Computed values

PtSi on InAlAs2(001) / r²SCAN / interfacial energy 0.70 J m⁻²
CoGa on c-BN(110) / r²SCAN / interfacial energy 3.35 J m⁻²
ZrNi/AlGaN2 (000-1) interface / r²SCAN / interfacial energy -0.33 J m⁻²
VPd3/6H-SiC (000-1) interface / r²SCAN / interfacial energy 0.93 J m⁻²
ScB12/AlN (000-1) interface / r²SCAN / interfacial energy 1.60 J m⁻²
Ir/CdTe (110) interface / r²SCAN / interfacial energy 1.54 J m⁻²
ScNiSi on diamond(001) / r²SCAN / interfacial energy 3.58 J m⁻²
Pd2Ge on CdTe(110) / r²SCAN / interfacial energy 0.77 J m⁻²
PdGa/GaAs (110) interface / r²SCAN / interfacial energy 1.17 J m⁻²
Hf3Rh5/c-BN (110) interface / r²SCAN / interfacial energy 3.60 J m⁻²
Li on CdSe(0001) / r²SCAN / interfacial energy -3.94 J m⁻²
Y5Si3 on N-terminated diamond(110) / r²SCAN / interfacial energy 4.23 J m⁻²
TiSb2/Ge (110) interface / r²SCAN / interfacial energy 0.94 J m⁻²
Rh3Se8 on SiGe(001) / r²SCAN / interfacial energy 0.64 J m⁻²
V2AlC on α-Ga2O3(0001) / r²SCAN / interfacial energy -2.92 J m⁻²
Zr3Si2/diamond (110) interface / r²SCAN / interfacial energy 3.38 J m⁻²
RuO2 on AlGaN2(10-10) / r²SCAN / interfacial energy -0.58 J m⁻²
PdZn/c-BN (110) interface / r²SCAN / interfacial energy 4.01 J m⁻²
CoSi2/Si (111) interface, with segregated Sb / r²SCAN / interfacial energy 0.86 J m⁻²
Ni4B3 on InGaAs2(001) / r²SCAN / interfacial energy 1.30 J m⁻²
ScNi2 on 6H-SiC(000-1) / r²SCAN / interfacial energy 1.17 J m⁻²
TaRu on CdTe(001) / r²SCAN / interfacial energy 0.65 J m⁻²
ReSi/Si (110) interface, with segregated Zr / r²SCAN / interfacial energy 0.82 J m⁻²
Eu/In2AsP (110) interface / r²SCAN / interfacial energy -3.33 J m⁻²
Cd/ZnS (110) interface / r²SCAN / interfacial energy 0.11 J m⁻²
ZrGe/InGaAs2 (110) interface / r²SCAN / interfacial energy 0.74 J m⁻²
WN/GaN (000-1) interface / r²SCAN / interfacial energy -0.49 J m⁻²
HfGe/AlSb (001) interface / r²SCAN / interfacial energy 0.99 J m⁻²
Ti2Ga/Si (111) interface / r²SCAN / interfacial energy 0.15 J m⁻²
Zr3In/AlGaN2 (10-10) interface / r²SCAN / interfacial energy -0.83 J m⁻²
NbO on GaN(10-10) / r²SCAN / interfacial energy -0.82 J m⁻²
PtSn/CdS (10-10) interface / r²SCAN / interfacial energy 0.82 J m⁻²